First-principles data

1. GaAgSc2 [Fm-3m, #225]: HSE06 lowest zone-center optical phonon frequency (negative if imaginary) 90.73 cm-1
2. L12 InNi3, ε_[110] = +1%, uniaxial: PBEsol lowest zone-center optical phonon frequency (negative if imaginary) 129.1 cm-1
3. barium orthostannate (Ba2SnO4) [Fddd, #70]: rigid-ion Morse (force field) lowest zone-center optical phonon frequency (negative if imaginary) 26.35 cm-1
4. SrSbNO2 [Ima2, #46]: PBEsol lowest zone-center optical phonon frequency (negative if imaginary) -64.95 cm-1
5. ordered Sn0.25Ge0.75O [P1, #1]: r2SCAN+rVV10 lowest zone-center optical phonon frequency (negative if imaginary) 96.90 cm-1
6. SnIrTe4 [C2/m, #12], uniaxially strained by +4.5% along [001], zero transverse strain: r2SCAN lowest zone-center optical phonon frequency (negative if imaginary) 61.05 cm-1
7. Ir2CuZn [C2/m]: r2SCAN lowest zone-center optical phonon frequency (negative if imaginary) 102.8 cm-1
8. Mg3Zn3HfO8 [C2/m]: PBEsol lowest zone-center optical phonon frequency (negative if imaginary) 55.98 cm-1, one-third of the trace of the high-frequency dielectric tensor 4.214, isotropically averaged refractive index n(λ → ∞) 2.053